DFT results

PBEsol gives N3 V1 Zr2 in Immm, no. 71 (-0.5% uniaxial strain along [100]) a volume of 10.8 Å³/atom.

PBEsol predicts that Mg1 S6 Se1 Zn6 in R3m, no. 160 (-1% biaxial strain in the (0001) plane) has a calculated smallest direct gap of 1.551 eV.

r2SCAN gives ordered MgAuAs₀.₅Sb₀.₅ in P3m1, no. 156 a calculated band gap of 0.00 eV.

HSE06 predicts that Li1 Nb13 O33 in C2/m, no. 12 (+2.25% shear strain between [100] and [010]) (remark: doubtful: the cells may differ in a second way, such as a distortion that only some of them made, so their differences needn't come from the stated change) has a mean distance to the nearest neighbour of 1.858 Å.